DFT results

## BeSi4O9 in C2
derived from a search for surface states (r2SCAN) results
share of the crystal's semilocal gap that the face keeps: 93 %